DFT results

cubic perovskite cesium tin iodide | r2SCAN+rVV10 | Cs 5p electron count per atom (filled states): 6.0 | centre of gravity of the occupied Cs 5p states with respect to the top of the valence band: -9.68 eV | Sn 5s electron count per atom (filled states): 1.9 | centre of gravity of the occupied Sn 5s states with respect to the top of the valence band: -6.81 eV | Sn 5p electron count per atom (filled states): 1.8 | I 5p electron count per atom (filled states): 5.4
PbMnGe₂Cl₈ in P1̄ | HSE06 | maximum absolute site-projected moment within Mn spheres: 4.47 μB
Cu₂AuGe₄ in C2/m | r2SCAN | principal EFG component Vzz at the Cu site: -0.83 ×10²¹ V/m² | Cu-site field-gradient asymmetry parameter: 0.11 | Cu quadrupolar coupling constant CQ (absolute value): 4.41 MHz | highest nuclear quadrupole resonance frequency of copper: 2.21 MHz
LaGa₂Al₆ in P4/mmm | r2SCAN | V/N: 18.4 Å³ per atom